First-principles data

SnCoF6 (No. 148) by DFT-HSE06 -> theoretical electronic band gap 3.82 eV
SnZrO4 (No. 65) by QSGW -> theoretical electronic band gap 5.16 eV